Simulation summary

PBEsol run on chromium diboride (Cmmm, no. 65), ↑↓↑↓ spin order finished: net magnetization = 0.00 μB per atom
PBEsol run on Be5Fe (F-43m, no. 216), ε_[001] = +1.5%, uniaxial finished: net magnetization = 0.23 μB per atom
OFR2 run on iron carbide (R-3c, no. 167), magnetic configuration: parallel finished: net magnetization = 1.54 μB per atom; vs experiment: Fe3C (cementite, Pnma): saturation moment per atom 1.2 μB (291 K, average per Fe atom at 18 C)
LDA run on Ta5Fe4Co (P4/mmm, no. 123) finished: net magnetization = 0.44 μB per atom